First-principles data

formula; space group; case; functional; result
Ba3Nb4O12; Im-3m; -; r2SCAN+rVV10; "density 6.13 g/cm³; energy above competing phases 13 meV/atom; cohesive energy 6.75 eV/atom; states at Fermi level 0.19 per eV per atom"
Ba(O2)2; P-1; -; DFT-HSE06; net moment 0.00 μB per atom
LiSmS2; R-3m; (10-17) surface; DFT-r2SCAN; surface energy 0.48 J/m²
Ba3Ga4O9; P-1; -; DFT-HSE06; computed band gap 4.68 eV